{"formula": "bilayer of α-In2Se3-type Al2Se3 (fourfold side down) in AbBcA CaAbC stacking", "case": "sites lettered from the bottom, anions in capitals", "xc": "DFT (LDA)", "remark": "not checked against measurements; rough, as the gap is nearly or fully closed", "energy relative to the AbBcA BcCaB stacking [meV per unit cell]": 4.16, "interlayer spacing d (between the facing atomic planes) [Å]": 3.195, "potential step (top vacuum minus bottom vacuum) [mV]": -3246.9, "rigid-layer shear (C) mode frequency [cm-1]": 12.7, "wavenumber of the rigid-layer breathing mode [cm-1]": 25.7}
{"formula": "(0001) surface of LaF3", "case": "ligand transfer F* + BBr3 → Br* + BFBr2, which hands Br to a top La atom (originally bonded to 9 F), 1.33 nm² cell", "xc": "rev-vdW-DF2//r2SCAN+rVV10", "remark": "not checked against measurements", "energy of the most strongly bound state found relative to the separated reactants [eV]": -1.95, "ΔEr from the lowest-energy bound state found to the separated products [eV]": 1.16}
{"formula": "amorphous Si2N2O with 1.7 NH2, 3.4 OH and 3.4 NH per nm²", "case": "reaction NH2* + MeOH → OMe* + NH3 (surface group's replacement), 1.18 nm² cell", "xc": "r2SCAN+rVV10", "remark": "its edge-sharing tetrahedra may be unusually reactive; one patch of a glass that a learned potential made", "highest occupied orbital energy E_HOMO of the reacted slab (vacuum level at zero, any gaseous product desorbed) [eV]": -5.60, "post-reaction slab LUMO (vs. vacuum, any volatile product removed) [eV]": -1.14, "change in outward dipole moment per cell from the pre-reaction to the post-reaction surface (any gaseous product removed) [e Å]": -0.01}
{"formula": "gaseous SeH(NEt2)⁻", "case": "doublet, in loosely held pieces, anion of: (diethylamido)hydridoselenium", "xc": "ωB97X-D3(BJ)", "ZPE [eV]": 3.853}
{"formula": "amorphous In-Ga-Zn-O (In:Ga:Zn = 1:4:1)", "case": "O atom (bonded to 2 Ga and 1 Zn at 1.85 to 1.94 Å), defect-free, quenched sample 8", "xc": "HSE06 on r2SCAN geometries", "remark": "such values missed their lab check; a learned potential made the glass", "¹⁷O quadrupolar coupling constant C_Q [MHz]": 4.72}
{"formula": "AlN", "case": "pair made of a Ca dopant on an Al site and a Li dopant on an Al site, charge -2, spin 1/2, about Cs symmetry, nucleus: N with 4 Al at 1.86 to 1.92 Å, 2.81 Å from the atom with the most spin, mean of 2 alike", "xc": "hybrid DFT (HSE06)", "spin-up minus spin-down p occupation in the atom's PAW sphere [electrons]": 0.023}
{"formula": "CuInP2S6-type monolayer of CuGaP2Se6 in its polar form", "case": "the polar form is taken with its dipole pointing up, in an applied vertical field D/ε0, positive upward, atoms held fixed, steps are vacuum above minus below, without the applied field's own drop", "xc": "r2SCAN+rVV10", "remark": "not checked against measurements", "electrostatic potential step at D/ε0 = -2 V/nm [mV]": -726.1, "electrostatic potential step at D/ε0 = -1 V/nm [mV]": -182.6, "electrostatic potential step at D/ε0 = -0.4 V/nm [mV]": 143.5, "electrostatic potential step at D/ε0 = 0 V/nm [mV]": 360.9, "electrostatic potential step at D/ε0 = 0.4 V/nm [mV]": 578.2, "electrostatic potential step at D/ε0 = 1 V/nm [mV]": 904.3}
{"formula": "gas-phase reaction Ta(CH3O)2(OH)3 + H2O → Ta(CH3O)(OH)4 + CH3OH", "xc": "PW6B95-D3(BJ)//ωB97X-D3(BJ)", "remark": "the same calculation in ωB97M-V missed its lab check on activation energies; the saddle lies below the separated products", "Δ‡H at 298 K (singlet PES, referenced to separated reactants) [kJ/mol]": -2.2}
{"formula": "amorphous oxide of In and Zn in the atomic ratio 1:2", "case": "O atom (bonded to 2 In and 2 Zn at 1.89 to 2.30 Å), defect-free, quenched sample 7", "xc": "DFT (r2SCAN)", "remark": "such values missed their lab check; a learned potential made the glass", "¹⁷O quadrupolar coupling constant C_Q [MHz]": -2.08, "EFG asymmetry parameter η": 0.13}
{"formula": "the reaction Co(tmeda)Cl2* → Co(CH3N(CH3)CH2CHN(CH3)CH3)Cl2* + H* on Si-terminated CoSi2(111)", "case": "tmeda: tetramethylethylenediamine", "xc": "r2SCAN+rVV10//rev-vdW-DF2", "remark": "this method puts whole depositions too far uphill; a bond is so stretched that an adsorbate may be little more than its pieces", "reaction energy relative to isolated adsorbed species, without coadsorbate interactions [eV]": 0.13}
{"formula": "h-BN", "sg": "P6_3/mmc", "case": "pair made of an O dopant on a N site and a H interstitial, at the measured lattice, charge +1, Cs symmetry, atom: the defect's O, with 3 B as neighbours", "xc": "DFT (r2SCAN)", "ωE (stiffest axis, all other atoms clamped) [cm-1]": 816, "middle principal Einstein frequency of the atom with the rest of the lattice held fixed [cm-1]": 751, "lowest principal Einstein frequency of the atom with the rest of the lattice held fixed [cm-1]": 375}
{"formula": "Ia-3 In2O3 with 4.8×10²⁰ Ta atoms/cm³ occupying 1.56% of the In positions", "case": "periodic array of neutral dopants, site beside 6 O, at the undoped r2SCAN lattice, site symmetry 2, no spin-orbit coupling", "xc": "DFT (r2SCAN)", "remark": "not checked against measurements; another form is close in energy, and other methods may prefer it", "Fermi-surface band velocity as a fraction of the undoped band's, corrected for folding by the dopant superlattice": 0.99, "unfolded spectral weight at the Fermi wave vector kF [%]": 98, "projection of the band onto Ta atoms at the Fermi surface [%]": 0.3, "percentage contribution of the replaced atom to the undoped band at the Fermi level [%]": 0.8}
{"formula": "amorphous oxide of Ga and Zn in the atomic ratio 2:1", "case": "Ga atom (with a share of the trapped electrons; neighbours O at 1.87, 1.91 and 2.01 Å; nearest metal Ga at 2.43 Å; 1.79 Å from the defect) at an O vacancy (charge 0; the missing O was bonded to 2 Ga and 2 Zn; nearest metals Ga at 1.6 Å, Ga at 1.8 Å, Zn at 2.5 Å, Zn at 2.6 Å and Zn at 2.8 Å)", "xc": "LAK on r2SCAN geometries", "remark": "such values missed their lab check; a learned potential made the glass", "⁷¹Ga quadrupole coupling constant (C_Q) [MHz]": -29.9, "EFG asymmetry parameter η": 0.60}
{"formula": "surface step SiClN(C(CH3)(NCH3))(CH3)* → SiN(C(CH3)(NCH3))(CH3)* + Cl* on the Ni/Si-terminated NiSi(010) surface (axes b < a < c)", "xc": "harmonic transition-state theory on r2SCAN+rVV10//rev-vdW-DF2", "remark": "the same calculation in rev-vdW-DF2 missed its lab check on barriers", "log10 of the forward rate coefficient in s⁻¹ at 200 °C": 7.6, "log10 of the forward rate coefficient in s⁻¹ at 300 °C": 8.6, "log10 of the forward rate coefficient in s⁻¹ at 400 °C": 9.3, "log10(k_rev/s⁻¹) at 300 °C, per site at unit coverages": 6.8}
{"formula": "NbB2", "sg": "P6/mmm", "case": "V_Nb–O complex, O next to 2 B", "xc": "DFT (r2SCAN)", "remark": "the real crystal is probably full of vacancies, unlike this ideal one", "Bader charge on O [e]": -1.66, "Bader atomic volume of oxygen [Å³]": 9.8}
{"formula": "ZrHfO4", "sg": "Pc", "case": "pair made of an Al dopant on a Hf site and a Ti dopant on a Hf site, polar orthorhombic phase, Hf and Zr in alternate (001) planes, charge -2, spin 1/2, about C1 symmetry, nucleus: Al with 6 O at 1.89 to 2.10 Å, part of the defect, 3.61 Å from the atom with the most spin", "xc": "r2SCAN on HSE06 geometries", "remark": "the isotropic part lacks core polarization", "isotropic hyperfine parameter a for ²⁷Al [MHz]": 0.60, "axial part b of the aluminum-27 hyperfine interaction (A∥ = A_iso + 2b) [MHz]": 0.46}
{"formula": "nitrogen vacancy (V_N) in the vicinity of the Si4O5N2/Si(001) interface", "case": "1.7 Å into the amorphous Si4O5N2 from interface 1, at a site bonded to 3 Si", "xc": "TASK", "remark": "one site in one model; the carrier is trapped on other atoms nearby; its rebonding leaves an atom further out short of a bond; the same calculation in HSE06 missed its lab check", "+1/0 trap level above the silicon valence band edge [eV]": 0.29}
{"formula": "one excess W atom in hydrogenated a-SiCN at 21 at.% H", "case": "charge +1, Fermi level at mid-gap, mean over cells' lowest sites", "xc": "PBEsol on r2SCAN geometries", "remark": "not checked against measurements; the glass is a bond-switching model; the guest binds to a flaw of the glass in some cells; the glass settled further in some cells", "E_sol vs. bulk W [eV]": 1.90, "E_sol vs. isolated W atom [eV]": -7.24}
{"formula": "Mg diffusion along the Σ19 (331)[1-10] symmetric tilt grain boundary in fcc Al", "xc": "DFT-PBEsol", "remark": "the same calculation in r2SCAN missed its lab check", "Q ∥ [1-10] (incl. any defect formation) [eV]": 0.99, "Q ∥ [11-6] (incl. any defect formation) [eV]": 1.27}
{"formula": "AlSb (F-43m) with Ge replacing 3.12% of the Al atoms (5.4×10²⁰ cm⁻³)", "case": "periodic array of neutral dopants, at the undoped r2SCAN+rVV10 lattice, no spin-orbit coupling", "xc": "HSE06 on r2SCAN geometries", "remark": "not checked against measurements", "energy separation of the L valley from the lowest conduction band minimum in the undoped crystal [eV]": 0.191, "Γ-valley energy relative to the conduction band minimum in the undoped host [eV]": 0.527}
{"formula": "single osmium atom on the (111) face of gold", "xc": "RPBE", "remark": "the same calculation in r2SCAN+rVV10 missed its lab check on metal adatoms", "adatom binding energy relative to the free atom (negative = bound) [eV]": -2.820}
{"formula": "the reaction H2* → 2 H* on Ir(111) precovered with 7.8 NH per nm²", "case": "1.03 nm² cell", "xc": "r2SCAN+rVV10//rev-vdW-DF2", "remark": "the same calculation in rev-vdW-DF2 missed its lab check on clean surfaces' barriers; the layer has a lower arrangement that the search missed; the barrier may be too high, as the path starts above the reactants' lowest state; counts from the reactant's rearranged layer; the top may be too high, as its layer is in a higher form than the reactant's; the saddle is mainly another motion than the bond's breaking", "saddle-point energy with respect to the gaseous reactant [eV]": 0.50}
{"formula": "hydroxylated rutile SnO2(110), with 4.7 terminal OH and 4.7 bridging OH per nm²", "case": "reaction O-SnBr3* + H2O → O-SnBr2(OH)* + HBr (co-reactant's ligand exchange; following O-H* + SnBr4 → O-SnBr3* + HBr; the grafted Sn is bonded to one O and one OH of the surface), 1.29 nm² cell", "xc": "transition-state theory on RPBE//r2SCAN+rVV10", "remark": "r2SCAN+rVV10 missed its lab check on barriers; sensitive to the slab's thickness", "log10 of the reaction rate per free site in s⁻¹ from the gas at 1 Torr and 100 °C": -6.9, "log10 of the reaction rate per free site in s⁻¹ from the gas at 1 Torr and 200 °C": -5.1, "log10 of the reaction rate per free site in s⁻¹ from the gas at 1 Torr and 300 °C": -3.9, "log10 of the reaction rate per free site in s⁻¹ from the gas at 1 Torr and 400 °C": -3.0}
{"formula": "pristine rutile GeO2(110)", "case": "reaction Ge* + Hacac(g) → Ge(acac)* + H* (on O) at a top Ge atom (originally bonded to 5 O), 1.43 nm² cell", "xc": "r2SCAN+rVV10", "remark": "not checked against measurements; sensitive to the slab's thickness", "ligand-uptake reaction energy [eV]": -2.69}
{"formula": "ferroelectric orthorhombic HfO2", "case": "pair made of a Sr dopant on a Hf site and a Sr dopant on a Hf site, charge -1, spin 1/2, about C1 symmetry, nucleus: Hf with 7 O at 2.01 to 2.29 Å, 2.09 Å from the atom with the most spin", "xc": "hybrid DFT (HSE06)", "remark": "the electron may be partly the host's own; the isotropic part lacks core polarization", "¹⁷⁷Hf isotropic hyperfine parameter a_iso [MHz]": -24.3, "axial part (A∥ − A_iso)/2 of the ¹⁷⁷Hf hyperfine tensor [MHz]": -0.90}
{"formula": "4H-SiC", "sg": "P6_3mc", "case": "pair made of a Ge dopant on a Si site and a vanadium dopant on a Si site, 4H polytype, charge 0, spin 1/2, on the hexagonal site of Si and the quasi-cubic site of Si, about Cs symmetry, nucleus: Si with 4 C at 1.86 to 1.89 Å, 3.13 Å from the atom with the most spin, mean of 2 alike", "xc": "PBEsol on HSE06 geometries", "remark": "the isotropic part lacks core polarization", "isotropic ²⁹Si hyperfine parameter A_iso [MHz]": -33.3, "axial component b of the ²⁹Si hyperfine tensor (A∥ = a + 2b) [MHz]": -1.89}
{"formula": "Ta(CH3)3Cl2* → Ta(CH2)(CH3)2Cl2* + H* on the Al-terminated Al3Ta(110) surface with 5.0 C2H5/nm² preadsorbed", "case": "1.4 nm² cell", "xc": "rev-vdW-DF2", "remark": "this method missed its lab check on clean surfaces' barriers; the layer rearranges into a higher form than its reference, and a lower one may exist; a lower path may have been missed", "activation energy from the adsorbed reactant [eV]": 2.04, "saddle-point energy with respect to the gaseous reactant [eV]": 1.62}
{"formula": "amorphous oxide of In and Ga in the atomic ratio 1:2", "case": "O atom (bonded to 1 In and 2 Ga at 1.85 to 2.10 Å) (the lower in coupling of 2 such), defect-free, quenched sample 8", "xc": "HSE06 on r2SCAN geometries", "remark": "such values missed their lab check; a learned potential made the glass", "¹⁷O quadrupolar coupling constant C_Q [MHz]": 4.75}
{"formula": "diffusion of the pair of substitutional B and a vacancy on Si sites along the coincidence interface of tetragonal MoSi2(110) with Ta-terminated WC-type TaN(0001)", "case": "matched at 4:9 surface cells, rotated by 0.1°, TaN strained by 2.8% and 2.5%", "xc": "DFT (r2SCAN)", "remark": "this method missed its lab check; an idealized interface", "defect formation energy at the boundary minus that of the same defect in bulk MoSi2 [eV]": -2.62}
{"formula": "GaAs", "case": "pair made of a Ga-on-As antisite and a Zn dopant on a Ga site, charge 0, spin 1/2, about Cs symmetry, nucleus: As with 4 Ga at 2.45 to 2.46 Å, 8.03 Å from the atom with the most spin, mean of 2 alike", "xc": "hybrid DFT (HSE06)", "remark": "probably depends on the cell's size; rough, as it's sensitive to the k-mesh", "CQ(⁷⁵As) [MHz]": -7.54, "EFG asymmetry parameter η": 0.37}
{"formula": "α-cristobalite SiO2(101) surface with 4.9 single silanol groups per nm²", "case": "surface O atom (bonded to Si, and to Ge of the adsorbate; 0.3 Å below the adsorbate-free surface's top heavy atom) beside the adsorbed product of the step O-GeH3* + O3 → O-GeH2(OOOH)* (earlier: Ge2H6 binds at O-H and loses GeH3 as GeH4; GeH3 = germyl), coverage 0.61 per nm²", "xc": "r2SCAN+rVV10", "remark": "the product may have lower forms", "r(O-Si) [Å]": 1.61, "substrate–adsorbate bond distance d(O–Ge) [Å]": 1.77}
{"formula": "interstitial Si near the interface of HfO2/SiO2 on Si(001)", "case": "2.2 Å into the amorphous SiO2 from interface 2, the first interface of SiO2 with HfO2, bonded to 4 O at charge +2, bonded to 2 O at charge 0, Fermi level at the VBM of Si, against Si", "xc": "hybrid DFT (HSE06)", "remark": "one site in one model; includes a wider rearrangement of the stack; the defect moves or rebonds away from this site; not converged with the cell's size; its depth differs with its charge; not checked against measurements", "formation energy of the defect with charge q = +2 [eV]": 0.53}